| compound | space group | theory | calculated least direct gap [eV] |
|---|---|---|---|
| La$_4$Pd$_2$Te$_8$Th | #82 | HSE06 hybrid DFT | 1.52 |